Calculated properties

compound  space group  method  cell volume per atom [Å³/atom]
cubic titanium cobalt iridium arsenide Ti4Co3IrAs4  No. 215  LDA+U  14.3